ScInSe2 (space group #194), biaxial ε∥ = +1%, (0001) plane | PET-OMat-S (machine-learned potential) | energy relative to the unstrained cell: 1.253 meV/atom | mean in-plane stress, positive in tension: 0.769 GPa
Sr2AuN (space group R-3m) | PBEsol+D3(BJ) | formation energy: -0.83 eV/atom
orthorhombic silicon disulfide (space group #72), ε_[100] = +1.5%, uniaxial | LDA (remark: doubtful: it relaxed to a cell whose proportions differ from the given one's by over 8%) | lowest optical phonon at the zone centre (negative if imaginary): 78.18 cm⁻¹
SrAuSn (space group #194) | WC (remark: doubtful: it relaxed to a cell whose proportions differ from the given one's by over 8%) | density of states within about 0.2 eV of the Fermi level: 0.648 states/eV per atom
Na2TlNbO4 (space group #121) | MACE-MPA-0 (machine-learned potential) (remark: doubtful: it relaxed to a cell whose proportions differ from the given one's by over 8%; without LO-TO splitting) | highest zone-center phonon frequency: 748 cm-1
LiZnBO3 (space group #2) | GGA-PBEsol | theoretical band gap: 3.71 eV
Sc2TiTe4 (space group Cmmm) | r²SCAN (remark: without LO-TO splitting) | highest zone-center phonon frequency: 229 cm-1
NaLiSrSiO4 (space group I-4) | evGW@r2SCAN | theoretical band gap: 8.24 eV
ordered Cd0.6Zn0.4Se0.4Te0.6 (space group #160), biaxial ε∥ = +1.5%, (0001) plane | HSE | strain normal to the (0001) plane: -1.046 %
CaAl2Te4 (space group #66) | r²SCAN | volume: 32.2 Å³/atom
PtNO2F6 (space group Cmmm) | vdW-DF2 | volume: 13.4 Å³/atom
Hf3C2N (space group #164) | HSE (remark: without LO-TO splitting) | highest zone-center phonon frequency: 674 cm-1
TlMgCuS2 (space group #13), at 1.5 GPa | PET-OMAD-S (machine-learned potential) | lowest optical phonon at the zone centre (negative if imaginary): -39.33 cm⁻¹
B2 CoFe, +2.4% equibiaxial strain in (110), other strain components zero | MACE-MPA-0 (machine-learned potential) | energy relative to the unstrained cell: 20.33 meV/atom | mean in-plane stress, positive in tension: 11.04 GPa
ω-Nb (space group P6/mmm), +3% uniaxial strain along [1-100], other dimensions held | HSE (remark: without LO-TO splitting) | highest zone-center phonon frequency: 190 cm-1
ordered BeSiP0.5Sb1.5 (space group #5) | r²SCAN | theoretical smallest direct gap: 0.972 eV
scandium monosilicide (space group #62) | r2SCAN+rVV10 (remark: doubtful: it includes the strain energy of another functional's geometry) | formation energy: -0.89 eV/atom
Zr4PdAu (space group #123) | LDA | volume: 19.4 Å³/atom
TiRhCoNi (space group #47) | SOGGA11 | net magnetic moment: 0.34 μB/atom
Rb2CsIrCl6 (space group #87) | r²SCAN (remark: doubtful) | mean electron effective mass: 1.05 m_e
HfTiNbGa (space group #99) | HLE17 | density of states within about 0.2 eV of the Fermi level: 1.100 states/eV per atom | mean Fermi velocity: 3.129 10⁵ m/s
1T-hafnium disulfide (space group #164), at 2 GPa | r2SCAN+D3(BJ) | volume: 21.1 Å³/atom
Ca2RhNi2 (space group Immm) | PET-OMat-S (machine-learned potential) | volume: 18.7 Å³/atom
ordered CdSe0.25Te0.75 (space group #6), biaxial ε∥ = -1%, (001) plane | LDA | theoretical smallest direct gap: 0.285 eV